Simulation summary

compound	space group	functional	result
SrY3Fe	Pm-3m, #221	r2SCAN	EFG Vzz (Sr) 0.00 ×10²¹ V/m²; EFG Vzz (Y) -9.22 ×10²¹ V/m²; Y quadrupolar asymmetry parameter ηQ 0.00; EFG Vzz (Fe) 0.00 ×10²¹ V/m²
Cs2PaI8	C2/m, #12	r2SCAN+rVV10	EFG Vzz (Cs) -8.35 ×10²¹ V/m²; Cs quadrupolar asymmetry parameter ηQ 0.67; magnitude of the Cs quadrupole coupling constant 0.693 MHz; highest nuclear quadrupole resonance frequency of cesium 0.141 MHz
LaCeH4	P4/mmm, #123	r2SCAN	EFG Vzz (La) -1.17 ×10²¹ V/m²; La quadrupolar asymmetry parameter ηQ 0.08; magnitude of the La quadrupole coupling constant 5.81 MHz; highest nuclear quadrupole resonance frequency of lanthanum 1.24 MHz; EFG Vzz (H) 0.03 ×10²¹ V/m²
LaZnGa4	P6/mmm, #191	r2SCAN	EFG Vzz (La) -1.74 ×10²¹ V/m²; La quadrupolar asymmetry parameter ηQ 0.00; magnitude of the La quadrupole coupling constant 8.68 MHz; highest nuclear quadrupole resonance frequency of lanthanum 1.86 MHz; EFG Vzz (Zn) -1.37 ×10²¹ V/m²; Zn quadrupolar asymmetry parameter ηQ 0.00
YMg3Al8	P3m1, #156	r2SCAN	EFG Vzz (Y) 0.73 ×10²¹ V/m²; Y quadrupolar asymmetry parameter ηQ 0.00
K2SrSnCl6	R3	r2SCAN+rVV10	EFG Vzz (Sr) 1.13 ×10²¹ V/m²; Sr quadrupolar asymmetry parameter ηQ 0.00; magnitude of the Sr quadrupole coupling constant 8.35 MHz; highest nuclear quadrupole resonance frequency of strontium 1.39 MHz; EFG Vzz (Sn) 0.59 ×10²¹ V/m²; Sn quadrupolar asymmetry parameter ηQ 0.00
MgPa4O10	I4/m	r2SCAN	EFG Vzz (Mg) 0.02 ×10²¹ V/m²
Hg3PuO2F6	Cmmm, #65	r2SCAN+rVV10	EFG Vzz (O) -17.6 ×10²¹ V/m²; O quadrupolar asymmetry parameter ηQ 0.21; magnitude of the O quadrupole coupling constant 10.9 MHz; highest nuclear quadrupole resonance frequency of oxygen 3.24 MHz
CsRbFe2I8	C2/m	r2SCAN+U+rVV10	EFG Vzz (Cs) -5.80 ×10²¹ V/m²; Cs quadrupolar asymmetry parameter ηQ 0.00; magnitude of the Cs quadrupole coupling constant 0.481 MHz; highest nuclear quadrupole resonance frequency of cesium 0.103 MHz; EFG Vzz (Rb) 3.53 ×10²¹ V/m²; Rb quadrupolar asymmetry parameter ηQ 0.79
YbAl2Si2O8	P-3c1	r2SCAN	EFG Vzz (Al) -1.00 ×10²¹ V/m²; Al quadrupolar asymmetry parameter ηQ 0.00; magnitude of the Al quadrupole coupling constant 3.55 MHz; highest nuclear quadrupole resonance frequency of aluminum 1.06 MHz; EFG Vzz (Si) -1.18 ×10²¹ V/m²; Si quadrupolar asymmetry parameter ηQ 0.00
RbCaUBr6	P-31c, #163	r2SCAN+U	EFG Vzz (Rb) -0.31 ×10²¹ V/m²; Rb quadrupolar asymmetry parameter ηQ 0.00; magnitude of the Rb quadrupole coupling constant 1.00 MHz; highest nuclear quadrupole resonance frequency of rubidium 0.501 MHz; EFG Vzz (Ca) -0.02 ×10²¹ V/m²; Ca quadrupolar asymmetry parameter ηQ 0.00
La2Cd2AsPO2	P4mm, #99	r2SCAN	EFG Vzz (Cd) -2.12 ×10²¹ V/m²; Cd quadrupolar asymmetry parameter ηQ 0.56; EFG Vzz (As) 6.27 ×10²¹ V/m²; As quadrupolar asymmetry parameter ηQ 0.00; magnitude of the As quadrupole coupling constant 47.1 MHz; highest nuclear quadrupole resonance frequency of arsenic 23.6 MHz
La6N5S	C2/m, #12	r2SCAN	EFG Vzz (S) 0.37 ×10²¹ V/m²; S quadrupolar asymmetry parameter ηQ 0.66; magnitude of the S quadrupole coupling constant 0.614 MHz; highest nuclear quadrupole resonance frequency of sulfur 0.328 MHz
ScTi4N6	Cmcm, #63	r2SCAN	EFG Vzz (Sc) 4.87 ×10²¹ V/m²; Sc quadrupolar asymmetry parameter ηQ 0.57; magnitude of the Sc quadrupole coupling constant 25.9 MHz; highest nuclear quadrupole resonance frequency of scandium 5.36 MHz
BaHgSn	P63/mmc	r2SCAN	EFG Vzz (Ba) 0.46 ×10²¹ V/m²; Ba quadrupolar asymmetry parameter ηQ 0.00; magnitude of the Ba quadrupole coupling constant 2.61 MHz; highest nuclear quadrupole resonance frequency of barium 1.30 MHz; EFG Vzz (Sn) -18.8 ×10²¹ V/m²; Sn quadrupolar asymmetry parameter ηQ 0.00
CsZr2Cl7	P2_1/m, #11	r2SCAN+rVV10	EFG Vzz (Cs) 1.80 ×10²¹ V/m²; Cs quadrupolar asymmetry parameter ηQ 0.89; magnitude of the Cs quadrupole coupling constant 0.149 MHz; highest nuclear quadrupole resonance frequency of cesium 0.029 MHz; EFG Vzz (Zr) 7.42 ×10²¹ V/m²; Zr quadrupolar asymmetry parameter ηQ 0.49
AgMgMnCl6	P-31c, #163	r2SCAN+U	EFG Vzz (Mn) 0.13 ×10²¹ V/m²; Mn quadrupolar asymmetry parameter ηQ 0.00; magnitude of the Mn quadrupole coupling constant 1.00 MHz; highest nuclear quadrupole resonance frequency of manganese 0.301 MHz; EFG Vzz (Cl) 11.8 ×10²¹ V/m²; Cl quadrupolar asymmetry parameter ηQ 0.97
La3Cu2Al3	Cmcm, #63	r2SCAN	EFG Vzz (Cu) 2.23 ×10²¹ V/m²; Cu quadrupolar asymmetry parameter ηQ 0.28; magnitude of the Cu quadrupole coupling constant 11.9 MHz; highest nuclear quadrupole resonance frequency of copper 6.01 MHz
Mg4Pd15Bi	P4/mmm	r2SCAN	EFG Vzz (Bi) 7.49 ×10²¹ V/m²; Bi quadrupolar asymmetry parameter ηQ 0.00; magnitude of the Bi quadrupole coupling constant 76.5 MHz; highest nuclear quadrupole resonance frequency of bismuth 12.7 MHz
CaScNi2Al4	Amm2	r2SCAN	EFG Vzz (Ca) -2.46 ×10²¹ V/m²; Ca quadrupolar asymmetry parameter ηQ 0.86; magnitude of the Ca quadrupole coupling constant 2.43 MHz; highest nuclear quadrupole resonance frequency of calcium 0.479 MHz; EFG Vzz (Sc) -3.85 ×10²¹ V/m²; Sc quadrupolar asymmetry parameter ηQ 0.72
Ca2Pd3Ga4	Fmmm	r2SCAN	EFG Vzz (Ca) -1.64 ×10²¹ V/m²; Ca quadrupolar asymmetry parameter ηQ 0.38; magnitude of the Ca quadrupole coupling constant 1.62 MHz; highest nuclear quadrupole resonance frequency of calcium 0.342 MHz; EFG Vzz (Ga) -7.18 ×10²¹ V/m²; Ga quadrupolar asymmetry parameter ηQ 0.28
CsLiHg2Cl6	R-3	r2SCAN+rVV10	EFG Vzz (Cs) -7.87 ×10²¹ V/m²; Cs quadrupolar asymmetry parameter ηQ 0.00; magnitude of the Cs quadrupole coupling constant 0.652 MHz; highest nuclear quadrupole resonance frequency of cesium 0.140 MHz; EFG Vzz (Li) -0.009 ×10²¹ V/m²; Li quadrupolar asymmetry parameter ηQ 0.01
Ni3Cu2Zn2	C2/m, #12	r2SCAN	EFG Vzz (Cu) -1.64 ×10²¹ V/m²; Cu quadrupolar asymmetry parameter ηQ 0.99; magnitude of the Cu quadrupole coupling constant 8.74 MHz; highest nuclear quadrupole resonance frequency of copper 5.03 MHz; EFG Vzz (Zn) -1.52 ×10²¹ V/m²; Zn quadrupolar asymmetry parameter ηQ 0.82
Rb4RhSbCl12	P4/mmm	r2SCAN+rVV10	EFG Vzz (Rb) -1.74 ×10²¹ V/m²; Rb quadrupolar asymmetry parameter ηQ 0.31; magnitude of the Rb quadrupole coupling constant 5.63 MHz; highest nuclear quadrupole resonance frequency of rubidium 2.86 MHz; EFG Vzz (Rh) 0.73 ×10²¹ V/m²; Rh quadrupolar asymmetry parameter ηQ 0.00